DFT results

a free-standing (011) film of 8 cation layers cut from monoclinic (P21/c) HfO2, at +1.5% biaxial strain, bare by HSE06 on r2SCAN+rVV10 geometries (remark: not checked against measurements; the k-mesh can miss a band edge) -> mean IE of the two faces 6.96 eV, electron affinity E_vac − EC (avg. of both sides) 1.69 eV, calculated band gap (counting any surface states) 5.3 eV
a free-standing (100) film of 6 cation layers cut from antipolar orthorhombic (Pbca) ZrO2, indexed on a 10.1 × 5.3 × 5.1 Å cell, with 1 H2O taken up on each face per 27 Å² cell by r2SCAN+rVV10 (remark: the same calculation in HSE06 missed its lab check; sensitive to the arrangement of H; the k-mesh can miss a band edge) -> ionisation energy from the bulk band edge (mean of both faces) 7.03 eV
a free-standing (100) film of 6 cation layers cut from polar orthorhombic (Pca21) Hf0.5Zr0.5O2, polar axis c, Hf and Zr in alternate planes, with 1 HF taken up on each face per 26 Å² cell by r2SCAN+rVV10 (remark: not checked against measurements; sensitive to the arrangement of H; the k-mesh can miss a band edge) -> ionization energy at the positive polar face 7.78 eV, ionisation energy at the polarisation's negative face 8.00 eV, electron affinity of the positive polar surface 3.35 eV, electron affinity χ of the negatively poled surface 3.57 eV, calculated band gap (counting any surface states) 4.4 eV